Computed values

With QSGW, we obtain for orthorhombic AlOBr (Pmmn) a lowest direct quasiparticle bandgap at the QSGW level of 8.09 eV.
Experiment gives CuAlSe2 (I-42d) a band gap of 2.7 eV (chalcopyrite, direct). Calculations on chalcopyrite CuAlSe2 (I-42d) with QSGW yield a lowest direct quasiparticle bandgap at the QSGW level of 2.92 eV.
Calculations on cubic Cs₂LiInF₆ (Fm3̄m) with QSGW yield a lowest direct quasiparticle bandgap at the QSGW level of 11.70 eV.
With QSGW, we obtain for tetragonal LiAgI₂ (I4̄2d) a lowest direct quasiparticle bandgap at the QSGW level of 5.28 eV.
With QSGW, we obtain for monoclinic RbTlBi₂S₄ (P2/m) a lowest direct quasiparticle bandgap at the QSGW level of 1.82 eV.